We ran r2SCAN+D4 on Lu3CuO6 (lutetium copper oxide) (P-1) (+3% uniaxial strain along [100]) and found that its energy relative to the unstrained cell is 5.726 meV/atom and its uniaxial stress, positive in tension is 4.949 GPa.

We ran GGA-PBEsol on the Mg-Y-Sc-Pt compound MgYScPt2 (I-4m2) (+1.5% biaxial strain in the (001) plane) and found that its lowest optical phonon at the zone centre (negative if imaginary) is 59.20 cm⁻¹.

When Sn4S2SeTe (Cm) is calculated with PET-OMAD-S (machine-learned potential), the formation energy is -0.39 eV per atom.

When PbZn3TeSe3 (Pm) is calculated with HSE, the calculated band gap is 1.68 eV.

We ran BEEF-vdW on Ni2ZnSb (nickel zinc antimonide) (Fm-3m) and found that its volume is 14.4 Å³ per atom.

We ran rVV10 on Fe2Ga2S5 (iron gallium sulfide) (P-3m1) (remark: not the ground state) and found that its volume is 19.3 Å³ per atom.

When B2NP (P-4m2) is calculated with r²SCAN, the hole mass (harmonic mean over directions) is 0.276 m_e.

When Pt5SnP (platinum tin phosphide) (P4/mmm) is calculated with DFT-LDA, the lowest optical phonon at the zone centre (negative if imaginary) is 54.98 cm⁻¹.

When Mg6SO3Se2 (P1) (+2% biaxial strain in the (100) plane) is calculated with GGA-PBEsol (remark: without LO-TO splitting), the highest zone-center phonon frequency is 529 cm⁻¹.

In the lab, BaAl2O4 (P63) shows a band gap of 5.8 eV (approximate). When high-temperature hexagonal barium monoaluminate is calculated with MVS, the calculated band gap is 4.91 eV.

When CaZnGe (calcium zinc germanide) (P4/nmm) is calculated with MS2, the density of states within about 0.2 eV of the Fermi level is 0.163 states/eV per atom.

When the V-W-Rh-Pd compound VWRhPd (Pmmm) is calculated with HSE, the transverse speed of sound in a polycrystal is 3.293 km/s and the elastic Debye temperature is 452.9 K.

When the Sr-Zn-Ga compound SrZn2Ga (R-3m) is calculated with HSE, the formation energy is -0.23 eV per atom.

When CaClI (P3m1) is calculated with rVV10, the volume is 33.3 Å³ per atom.

When MgZn4O5 (C2/m) is calculated with HSE, the volume is 9.7 Å³ per atom.

When the Ta-Pd compound TaPd2 (Immm) (+3.6% biaxial strain in the (001) plane) is calculated with optPBE-vdW, the mean Fermi velocity is 4.665 10⁵ m/s, the energy relative to the unstrained cell is 41.98 meV/atom and the mean in-plane stress, positive in tension is 11.14 GPa.

We ran r²SCAN on Li2GaAlO4 (lithium gallium aluminum oxide) (I-4) and found that its mean lattice thermal conductivity at 300 K is 23.09 W/(m K), its lattice thermal conductivity across the c axis at 300 K is 19.78 W/(m K), its lattice thermal conductivity along the c axis at 300 K is 29.70 W/(m K) and its mean lattice thermal conductivity at 300 K with a single isotope of each element is 23.60 W/(m K).

We ran vdW-DF2 on CsRbNa2S2 (cesium rubidium sodium sulfide) (P4mm) and found that its bulk modulus is 22 GPa.

In experiments on unstrained Fe0.5Ni0.5 (alloy, Fm-3m), the ordered moment is 2.6 μB (for Fe, neutron diffraction and magnetometry). When tetrataenite (FeNi) (+0.5% biaxial strain in the (110) plane) is calculated with LDA+SOC, the density of states within about 0.2 eV of the Fermi level is 0.732 states/eV per atom, the largest spin moment on one atom is 2.511 μB and the largest orbital moment on one atom, in size is 0.057 μB.

When the Ti-Os-Co-Ga compound TiOsCoGa (F-43m) is calculated with SevenNet-0 (machine-learned potential), the lowest optical phonon at the zone centre (negative if imaginary) is 85.46 cm⁻¹.

We ran rev-vdW-DF2 on ZrHf2Se4Te2 (P3m1) (at 1 GPa) and found that its volume is 25.8 Å³ per atom.

We ran GGA-PBEsol on Cu2CdSiO3Se (Cm) and found that its density of states within about 0.2 eV of the Fermi level is 0.170 states/eV per atom, its shear modulus (Hill average) is 28.51 GPa, its Young's modulus (Hill average) is 78.53 GPa, its Poisson's ratio (Hill average) is 0.377, its longitudinal speed of sound in a polycrystal is 4.922 km/s and its transverse speed of sound in a polycrystal is 2.184 km/s.

We ran r²SCAN on CaRu3B2 (calcium ruthenium boride) (P6/mmm) and found that its volume is 13.1 Å³ per atom.

When B5N2P2As (I-4m2) is calculated with GGA-PBEsol, the elastic constant C44 is 201.0 GPa, the Poisson's ratio (Hill average) is 0.163, the Vickers hardness (empirical estimate) is 26.94 GPa, the longitudinal speed of sound in a polycrystal is 10.78 km/s, the transverse speed of sound in a polycrystal is 6.840 km/s and the elastic Debye temperature is 1056 K.